First-principles data

[PET-MAD-S 1.6 (machine-learned potential)] SnSiGe2 in I-42d, No. 122, +2% uniaxial strain along [001], other dimensions held: lowest optical phonon at the zone centre (negative if imaginary) = 73.27 cm⁻¹
[PBE+D3(BJ)] In2Sb2Se3Te3 in R3m, No. 160: volume = 28 Å³/atom
[r2SCANh] GeSb2Se4 in R3m, No. 160: calculated band gap = 0.5 eV
[GGA-PBEsol] In4CuAg in I422, No. 97, -1% biaxial strain in the (110) plane: strain normal to the (110) plane = 1.393 %
[GGA-PBE] SrAgBi in P63/mmc, +1.12% shear strain between [11-20] and [0001]: mean distance to the nearest neighbour = 3.098 Å, shortest distance from Ag to its first shell of neighbours = 2.856 Å, longest distance from Ag to its first shell of neighbours = 2.856 Å
[PET-OMAD-S+D3(BJ) (machine-learned potential)] germanium dioxide in I4_1/amd, No. 141: lowest optical phonon at the zone centre (negative if imaginary) = 196.0 cm⁻¹
[GGA-PBEsol] C54 titanium disilicide in Fddd, No. 70, at 3 GPa: longest distance from Si to its first shell of neighbours = 2.748 Å, change in volume = -1.883 %
[PBE+D3(BJ)] ZrWSe4 in P-6m2, No. 187: volume = 22 Å³/atom
[HSE06@PBE] BiSbTe3, sheet (remark: doubtful): ionization potential = 5.2 eV
[Stillinger-Weber (force field)] Hg2SeTe in P-4m2, No. 115, -4.5% uniaxial strain along [001], other dimensions held: energy relative to the unstrained cell = 12.77 meV/atom, uniaxial stress, positive in tension = -3.001 GPa
[r²SCAN] Al2Ga2AsSb3 in R3m, No. 160, -0.75% uniaxial strain along [0001]: lowest optical phonon at the zone centre (negative if imaginary) = 39.91 cm⁻¹
[GLLB-SC] cubic BaSnO3 in Pm-3m, -1% uniaxial strain along [001]: electron effective mass = 0.21 m_e [experiment: BaSnO3 (cubic perovskite, Pm-3m): electron mass = 0.19 m_e (film, 1.6e+19 carriers per cm³, n-type doped)]